{"formula": "amorphous multicomponent oxide with In, Ga and Zn cations in a mole ratio of 1:1:4", "case": "O atom (bonded to 1 Ga and 3 Zn; 2.85 Å from the defect) at an O vacancy with one H 3.4 Å away (charge -1; as H on metal; the missing O was bonded to 1 Ga and 2 Zn; the metals nearest to the vacant site are Zn at 1.6 Å, Zn at 1.7 Å, Zn at 2.1 Å, Zn at 2.2 Å and Zn at 3.3 Å)", "xc": "DFT (r2SCAN)", "remark": "such values missed their lab check; a learned potential made the glass; it may ionize in a larger cell; metals trap two of the electrons, and in HSE06 such forms are almost never as stable as charge +1; includes a lasting rearrangement of the glass", "¹⁷O quadrupolar coupling constant C_Q [MHz]": 2.39, "quadrupole asymmetry parameter η": 0.67}
{"formula": "amorphous In-Ga-O with In:Ga = 1:1", "case": "O atom (bonded to 1 In and 2 Ga; 3.39 Å from the defect) at an O vacancy holding one H (charge -1; as H on metal; the missing O was bonded to 4 In; nearest metals In at 2.0 Å, In at 2.1 Å, In at 2.3 Å, In at 2.4 Å and In at 3.8 Å)", "xc": "DFT (r2SCAN)", "remark": "such values missed their lab check; a learned potential made the glass; it may ionize in a larger cell; metals trap two of the electrons, and in HSE06 such forms are almost never as stable as charge +1", "¹⁷O quadrupolar coupling constant C_Q [MHz]": 5.28, "quadrupole asymmetry parameter η": 0.63}
{"formula": "amorphous In-Ga-Zn oxide (In:Ga:Zn = 1:2:1)", "case": "O atom (bonded to 3 Ga; 3.35 Å from the defect) at interstitial H (charge -1; as a hydroxyl; nearest metals Zn at 2.3 Å, Zn at 2.4 Å, Ga at 2.6 Å, Zn at 2.8 Å and Ga at 3.1 Å)", "xc": "LAK on r2SCAN geometries", "remark": "such values missed their lab check; a learned potential made the glass; metals trap two of the electrons, and in HSE06 such forms are almost never as stable as charge +1", "¹⁷O quadrupolar coupling constant C_Q [MHz]": 5.38}
{"formula": "amorphous multicomponent oxide with In, Ga and Zn cations in a mole ratio of 3:2:1", "case": "O atom (neighbours Ga at 1.85 Å (which has 4 O), Zn at 1.94 Å (4 O), In at 2.24 Å (5 O); 2.51 Å from the defect) at an O vacancy with one H 2.8 Å away (charge -1; as H on metal; the missing O was bonded to 4 In; the metals nearest to the vacant site are In at 1.7 Å, In at 2.0 Å, In at 2.2 Å, In at 2.4 Å and Ga at 3.4 Å)", "xc": "LAK on r2SCAN geometries", "remark": "such values missed their lab check; a learned potential made the glass; it may ionize in a larger cell; metals trap two of the electrons, and in HSE06 such forms are almost never as stable as charge +1", "¹⁷O quadrupolar coupling constant C_Q [MHz]": 5.44, "quadrupole asymmetry parameter η": 0.58}
{"formula": "amorphous multicomponent oxide with In, Ga and Zn cations in a mole ratio of 1:3:6", "case": "O atom (bonded to 1 Ga and 2 Zn; 3.00 Å from the defect) at an O vacancy (charge +2; the missing O was bonded to 1 Ga and 3 Zn; nearest metals Zn at 2.0 Å, Zn at 2.0 Å, Ga at 2.2 Å, Zn at 2.8 Å and Ga at 3.0 Å)", "xc": "LAK on r2SCAN geometries", "remark": "such values missed their lab check; a learned potential made the glass; includes a lasting rearrangement of the glass; the sign means little, as η is near 1", "¹⁷O quadrupolar coupling constant C_Q [MHz]": -3.90}
{"formula": "amorphous In-Zn oxide (In:Zn = 2:1)", "case": "O atom (neighbours Zn at 1.92 Å (which has 4 O), In at 2.05 Å (5 O), In at 2.12 Å (5 O); 2.5 Å from the defect) at an O vacancy (charge +2; the missing O was bonded to 3 In and 1 Zn; nearest metals In at 2.3 Å, In at 2.5 Å, In at 2.6 Å, In at 2.8 Å and Zn at 2.9 Å)", "xc": "HSE06 on r2SCAN geometries", "remark": "such values missed their lab check; a learned potential made the glass; includes a lasting rearrangement of the glass", "¹⁷O quadrupolar coupling constant C_Q [MHz]": 4.98, "quadrupole asymmetry parameter η": 0.50}
{"formula": "amorphous multicomponent oxide with In, Ga and Zn cations in a mole ratio of 10:1:1", "case": "O atom (neighbours Ga at 1.84 Å (which has 4 O), Zn at 1.87 Å (4 O), In at 2.12 Å (5 O); 3.0 Å from the defect) at interstitial H (charge -1; as H on metal; nearest metals In at 1.8 Å, In at 2.8 Å, Zn at 2.9 Å, Ga at 3.2 Å and In at 3.2 Å)", "xc": "LAK on r2SCAN geometries", "remark": "such values missed their lab check; a learned potential made the glass; usually not the lowest form at this charge; includes a lasting rearrangement of the glass", "¹⁷O quadrupolar coupling constant C_Q [MHz]": 4.27, "quadrupole asymmetry parameter η": 0.29}
{"formula": "amorphous multicomponent oxide with In, Ga and Zn cations in a mole ratio of 2:1:3", "case": "O atom (bonded to 2 Ga and 1 Zn; 3.53 Å from the defect) at an O vacancy holding one H (charge -1; as H on metal; the missing O was bonded to 2 In and 2 Zn; nearest metals Zn at 1.8 Å, Zn at 1.9 Å, In at 2.4 Å, In at 3.1 Å and Zn at 3.5 Å)", "xc": "DFT (r2SCAN)", "remark": "such values missed their lab check; a learned potential made the glass; the structure isn't a minimum in HSE06; it may ionize in a larger cell; metals trap two of the electrons, and in HSE06 such forms are almost never as stable as charge +1", "¹⁷O quadrupolar coupling constant C_Q [MHz]": -4.02, "quadrupole asymmetry parameter η": 0.73}
{"formula": "amorphous multicomponent oxide with In, Ga and Zn cations in a mole ratio of 2:1:2", "case": "O atom (bonded to 3 In; 2.66 Å from the defect) at an O vacancy holding two H (charge 0; as two H on metals; the missing O was bonded to 1 In, 1 Ga and 1 Zn; nearest metals Ga at 1.7 Å, Zn at 2.1 Å, In at 2.2 Å, Zn at 3.4 Å and Ga at 3.5 Å)", "xc": "DFT (r2SCAN)", "remark": "such values missed their lab check; a learned potential made the glass", "¹⁷O quadrupolar coupling constant C_Q [MHz]": 6.06, "quadrupole asymmetry parameter η": 0.49}
{"formula": "amorphous multicomponent oxide with In, Ga and Zn cations in a mole ratio of 1:3:2", "case": "O atom (bonded to 1 In, 1 Ga and 2 Zn at 1.88 to 2.27 Å), defect-free quenched configuration #6", "xc": "HSE06 on r2SCAN geometries", "remark": "such values missed their lab check; a learned potential made the glass", "¹⁷O quadrupolar coupling constant C_Q [MHz]": 3.32}
{"formula": "amorphous multicomponent oxide with In, Ga and Zn cations in a mole ratio of 1:4:1", "case": "O atom (bonded to 1 In and 2 Ga at 1.83 to 2.13 Å), defect-free quenched configuration #5", "xc": "HSE06 on r2SCAN geometries", "remark": "such values missed their lab check; a learned potential made the glass", "¹⁷O quadrupolar coupling constant C_Q [MHz]": 6.66}
{"formula": "non-crystalline In₂O₃", "case": "O atom (bonded to 3 In; to 4 In without the defect; 2.56 Å from the defect) at an O vacancy holding one H (charge +1; as H on metal; the missing O was bonded to 4 In; nearest metals In at 2.0 Å, In at 2.1 Å, In at 2.2 Å, In at 2.9 Å and In at 3.5 Å)", "xc": "HSE06 on r2SCAN geometries", "remark": "such values missed their lab check; a learned potential made the glass", "¹⁷O quadrupolar coupling constant C_Q [MHz]": 4.68}
{"formula": "amorphous Ga2O3", "case": "O atom (bonded to 3 Ga at 1.83 to 1.92 Å), defect-free, quenched sample 8", "xc": "HSE06 on r2SCAN geometries", "remark": "such values missed their lab check; a learned potential made the glass", "¹⁷O quadrupolar coupling constant C_Q [MHz]": 4.85}
{"formula": "amorphous Ga-Zn-O with Ga:Zn = 1:5", "case": "O atom (bonded to 2 Ga; to 2 Ga and 1 Zn without the defect; 3.12 Å from the defect) at interstitial H (charge -1; as a hydroxyl; nearest metals Ga at 2.4 Å, Zn at 2.6 Å, Zn at 2.7 Å, Zn at 2.8 Å and Zn at 2.8 Å)", "xc": "LAK on r2SCAN geometries", "remark": "such values missed their lab check; a learned potential made the glass; metals trap two of the electrons, and in HSE06 such forms are almost never as stable as charge +1; includes a lasting rearrangement of the glass; the sign means little, as η is near 1", "¹⁷O quadrupolar coupling constant C_Q [MHz]": -4.81}
{"formula": "InGaZnO₄ in a low-density amorphous state at 4.75 g/cm³", "case": "O atom (neighbours Ga at 1.82 Å (which has 4 O), Ga at 1.85 Å (4 O), In at 2.15 Å (5 O); 3.75 Å from the defect) at an O vacancy (charge +2; the missing O was bonded to 1 In, 1 Ga and 2 Zn; nearest metals Zn at 1.9 Å, Ga at 2.2 Å, In at 2.6 Å, Zn at 2.7 Å and Zn at 3.0 Å)", "xc": "DFT (r2SCAN)", "remark": "such values missed their lab check; a learned potential made the glass; includes a lasting rearrangement of the glass; the sign means little, as η is near 1", "¹⁷O quadrupolar coupling constant C_Q [MHz]": 4.55, "quadrupole asymmetry parameter η": 0.90}
{"formula": "amorphous In-Zn-O with In:Zn = 1:5", "case": "O atom (bonded to 2 In and 2 Zn; 3.25 Å from the defect) at interstitial H (charge -1; as H on metal; nearest metals Zn at 1.7 Å, In at 1.9 Å, Zn at 2.7 Å, Zn at 2.8 Å and Zn at 3.0 Å)", "xc": "DFT (r2SCAN)", "remark": "such values missed their lab check; a learned potential made the glass; usually not the lowest form at this charge; includes a lasting rearrangement of the glass", "¹⁷O quadrupolar coupling constant C_Q [MHz]": 2.83, "quadrupole asymmetry parameter η": 0.75}
{"formula": "amorphous In-Ga-Zn oxide (In:Ga:Zn = 2:3:1)", "case": "O atom (bonded to 2 In and 1 Ga; 2.57 Å from the defect) at an O vacancy with one H 5.5 Å away (charge +1; as H on metal; the missing O was bonded to 1 In and 2 Ga; the metals nearest to the vacant site are Ga at 1.8 Å, Ga at 2.1 Å, In at 2.3 Å, Ga at 2.8 Å and Ga at 3.3 Å)", "xc": "LAK on r2SCAN geometries", "remark": "such values missed their lab check; a learned potential made the glass", "¹⁷O quadrupolar coupling constant C_Q [MHz]": 3.69}
{"formula": "amorphous Ga-Zn-O with Ga:Zn = 1:1", "case": "O atom (bonded to 1 Ga and 3 Zn; 2.83 Å from the defect) at an O vacancy holding two H (charge +2; as one H on metal and a hydroxyl; the missing O was bonded to 2 Ga and 1 Zn; nearest metals Ga at 1.5 Å, Zn at 2.4 Å, Ga at 2.5 Å, Zn at 3.1 Å and Zn at 3.3 Å)", "xc": "DFT (r2SCAN)", "remark": "such values missed their lab check; a learned potential made the glass; the sign means little, as η is near 1", "¹⁷O quadrupolar coupling constant C_Q [MHz]": -2.16, "quadrupole asymmetry parameter η": 0.91}
{"formula": "amorphous Ga-Zn-O with Ga:Zn = 1:2", "case": "O atom (bonded to 2 Ga and 2 Zn; 3.87 Å from the defect) at an O vacancy holding two H (charge 0; as two H on metals; the missing O was bonded to 4 Zn; nearest metals Zn at 1.6 Å, Zn at 1.8 Å, Zn at 2.3 Å, Zn at 2.6 Å and Zn at 3.4 Å)", "xc": "HSE06 on r2SCAN geometries", "remark": "such values missed their lab check; a learned potential made the glass", "¹⁷O quadrupolar coupling constant C_Q [MHz]": -3.61}
{"formula": "amorphous multicomponent oxide with In, Ga and Zn cations in a mole ratio of 5:1:6", "case": "O atom (bonded to 2 In and 2 Zn at 2.00 to 2.50 Å), defect-free quenched configuration #6", "xc": "DFT (r2SCAN)", "remark": "such values missed their lab check; a learned potential made the glass", "¹⁷O quadrupolar coupling constant C_Q [MHz]": 2.31, "quadrupole asymmetry parameter η": 0.57}
{"formula": "amorphous In-Ga-O with In:Ga = 1:5", "case": "O atom (bonded to 3 Ga; 2.45 Å from the defect) at an O vacancy with two H 4.2 and 7.2 Å away (charge +2; as one H on metal and a hydroxyl; the missing O was bonded to 3 Ga; the metals nearest to the vacant site are Ga at 1.9 Å, Ga at 2.2 Å, Ga at 2.3 Å, Ga at 3.0 Å and Ga at 3.0 Å)", "xc": "LAK on r2SCAN geometries", "remark": "such values missed their lab check; a learned potential made the glass", "¹⁷O quadrupolar coupling constant C_Q [MHz]": 4.34}
{"formula": "amorphous In-Zn-O with In:Zn = 1:3", "case": "O atom (bonded to 4 Zn; 2.66 Å from the defect) at interstitial H (charge -1; as a hydroxyl; nearest metals Zn at 2.3 Å, Zn at 2.4 Å, Zn at 2.5 Å, Zn at 2.5 Å and Zn at 2.5 Å)", "xc": "DFT (r2SCAN)", "remark": "such values missed their lab check; a learned potential made the glass; it may ionize in a larger cell; metals trap two of the electrons, and in HSE06 such forms are almost never as stable as charge +1", "¹⁷O quadrupolar coupling constant C_Q [MHz]": 1.96, "quadrupole asymmetry parameter η": 0.15}
{"formula": "amorphous In-Zn-O with In:Zn = 1:1", "case": "O atom (bonded to 4 Zn; 2.00 Å from the defect) at an O vacancy (charge +2; the missing O was bonded to 1 In and 2 Zn; nearest metals Zn at 2.0 Å, Zn at 2.1 Å, In at 2.2 Å, Zn at 3.4 Å and Zn at 3.6 Å)", "xc": "HSE06 on r2SCAN geometries", "remark": "such values missed their lab check; a learned potential made the glass", "¹⁷O quadrupolar coupling constant C_Q [MHz]": 0.81}
{"formula": "amorphous In-Ga-Zn oxide (In:Ga:Zn = 3:1:1)", "case": "O atom (bonded to 2 In, 1 Ga and 1 Zn; 2.58 Å from the defect) at interstitial H (charge -1; as H on metal; nearest metals Zn at 1.6 Å, In at 1.9 Å, In at 2.3 Å, Zn at 3.0 Å and Zn at 3.5 Å)", "xc": "HSE06 on r2SCAN geometries", "remark": "such values missed their lab check; a learned potential made the glass; usually not the lowest form at this charge", "¹⁷O quadrupolar coupling constant C_Q [MHz]": -2.38}